With r2SCAN meta-GGA, we obtain for tungsten at the palladium position in CsCl-type PdAl (1 out of 16) a lattice constant a of 3.056 Å, a mean distance from the doped site to its 8 nearest neighbours of 2.643 Å and a change in volume per atom of 0.423 %.

Calculations on Pt substituting for Cu in V4AuCuC2 in P-6m2 (1 in 4) with r2SCAN+rVV10 yield a substitution energy of -1.8 eV.

With HSE06 hybrid DFT, we obtain for BaSr3Ge2As4 in #4 a median energy of the optical transitions of 3.708 eV.

Calculations on ScGa2F9 in #164 with DFT (PBEsol) (remark: doubtful: two programs disagree under PBEsol) yield a volume of 14 Å³/atom.

With r2SCAN-L, we obtain for ZrTiN in #12 (remark: doubtful: it includes the strain energy of another functional's geometry) a formation energy of -1.3 eV/atom.

Calculations on a sheet of V2MnBr6 in C2/m (1 layer) with DFT-LDA (remark: not the ground state; doubtful: it includes the strain energy of another functional's geometry) yield a formation energy of -1.0 eV/atom.

Calculations on Ba2IrPtGe in #129 with DFT (PBEsol) yield a formation energy of -0.6 eV/atom.

Calculations on MgRuO4 in #88 with MACE-MPA-0 (machine-learned potential) yield a formation energy of -1.5 eV/atom.

With GAM, we obtain for a (100) slab of LaCuIn3 in #107 (6.8-Å-thick slab) (remark: doubtful) a density of states within about 0.2 eV of the Fermi level of 0.649 states/eV per atom.

Calculations on oxygen at the fluorine position (4-fold site) in Na2ScAgF6 in #146 (1 out of 24) with r2SCANh yield a calculated gap between filled and empty levels of 1.858 eV, a net spin moment of the cell of 1 μB and a largest spin moment on one atom of 0.505 μB.

With HSE03, we obtain for a (001) slab of ZrTaSi in #139 (14.6-Å-thick slab) (remark: doubtful) a density of states within about 0.2 eV of the Fermi level of 0.469 states/eV per atom.

With GW (G₀W₀@PBE), we obtain for Ag2B2SSe3 in P1 a calculated band gap of 2.5 eV.

With DFT-LDA, we obtain for a (100) slab of Cs2SnCl4Br2 in #139 (7.5-Å-thick slab) an ionization potential of 6.9 eV.

Calculations on TaMoN in #129 with TASK yield a density of states within about 0.4 eV of the Fermi level of 0.259 states/eV per atom.

With HSE06 hybrid DFT, we obtain for HfZr2Ga2 in P4/mbm a density of states within about 0.2 eV of the Fermi level of 0.915 states/eV per atom.

Calculations on a (110) slab of Ni3Te2Se4 in #12 (10.8-Å-thick slab) with HSEsol yield a density of states within about 0.2 eV of the Fermi level of 0.437 states/eV per atom.

Calculations on a neutral aluminum antisite on the gallium site in InGaAlN3 in #156 (relative to the pure elements, supercell of 24 atoms) with r2SCAN meta-GGA yield a formation energy of -1.9 eV.

With r2SCAN meta-GGA, we obtain for zinc at the manganese position in MnFe4 in #166 (1 out of 7) (remark: doubtful: the cell isn't fully relaxed) a density of states within about 0.4 eV of the Fermi level of 0.861 states/eV per atom, a spin polarisation near the Fermi level of -45.15 %, a net spin moment of the cell of 93.14 μB and a largest spin moment on one atom of 3.244 μB.

Calculations on Bi substituting for Hf in HfTe3 in P21/m (1 in 8) with HSE06 hybrid DFT (remark: doubtful: it includes the strain energy of another functional's geometry) yield a substitution energy of 3.5 eV.

Calculations on a nanosheet of CrSCl (chromium sulfide chloride) in #156 (3 monolayers) with DFT-LDA yield a magnetic moment of 1.0 μB/atom.

With r2SCAN+D3(BJ)-ATM, we obtain for germanium at the nitrogen position (4-fold site) in LaTaN2O in #42 (1 out of 12) a substitution energy of 5.8 eV.

Calculations on CdSn3Te4 in P4/mmm with PET-MAD-S 1.6 (machine-learned potential) yield a volume of 31 Å³/atom.

With PET-OMat-S (machine-learned potential), we obtain for BaCuCoF6 in C2 (remark: without LO-TO splitting) a highest zone-center phonon of 439 cm-1.

Calculations on a (10-10) slab of Hf5MoN6 in #189 (13.8-Å-thick slab) with HSE06 hybrid DFT yield a calculated band gap of 0.0 eV.

Calculations on WV3SeTe7 in #8 with rVV10 (remark: doubtful: it relaxed to a cell whose proportions differ from the given one's by over 8%) yield a density of states within about 0.4 eV of the Fermi level of 0.473 states/eV per atom, a spin polarisation near the Fermi level of -10.76 % and a largest spin moment on one atom of 1.021 μB.

Calculations on chromium at the vanadium position in VNi3Se4 in #215 (1 out of 4) with r2SCAN meta-GGA (remark: doubtful: the cells may be in different spin or electronic states, so their differences needn't come from the stated change) yield a change in volume per atom of 0.577 %.

Calculations on a (100) slab of HfNb2Si2 in #127 (3.4-Å-thick slab) with HSE06 hybrid DFT (remark: doubtful: it includes the strain energy of another functional's geometry) yield a surface energy of 2.9 J/m2.

Calculations on a neutral missing phosphorus atom (site 1 of 8) in Ga7AlP8 in #8 (relative to the pure elements, supercell of 32 atoms) with MACE-MPA-0+D3(BJ) (machine-learned potential) yield a formation energy of 2.1 eV.

Experiment gives V2O5 (Pmmn) a band gap of 2.1 eV. Calculations on alpha-V2O5 in Pmmn with DD-RSH-CAM yield a calculated widest gap near the Fermi level of 4.729 eV and a calculated gap between filled and empty levels of 4.729 eV.

With DFT (PBEsol), we obtain for Hf4AlGaS in P-1 a volume of 19 Å³/atom.

Calculations on a (101) slab of La2Sb in #129 (4.1-Å-thick slab) with DFT-LDA (remark: doubtful: it includes the strain energy of another functional's geometry) yield a surface energy of 1.1 J/m2.

Calculations on Au3In4Sn2 in #119 with PET-OMat-S (machine-learned potential) yield a formation energy of -0.2 eV/atom.